compound	symmetry	system	theory	result
Ag3TaSe2S2	Pmn21	-	HSE	theoretical least direct gap 2.41 eV
Hg2BeCl4	Pnma	-	a learned potential, harmonic, on a structure that the potential relaxed and DFT didn't	lowest optical phonon at Γ (negative if imaginary) by a learned potential -15 cm⁻¹; highest phonon at Γ without the LO shift by a learned potential 622 cm⁻¹; lowest phonon among the waves that double the cell (negative if imaginary) by a learned potential -13 cm⁻¹; most imaginary phonon (negative, or 0 if there is none) by a learned potential -15 cm⁻¹; top of the phonon spectrum by a learned potential 673 cm⁻¹
(11-1)-oriented Ni12B3P surface	Pm	no spin	GGA-PBEsol	surface energy 2.52 J/m2
CuIn3Se5	P1	-	derived from AMSET without the carriers' screening of phonons (r²SCAN's bands fitted to HSE06's, with spin-orbit coupling), and from the phonons' Boltzmann equation (r²SCAN+rVV10)	peak figure of merit with electrons at 600 K for the lattice scaled from 300 K 0.19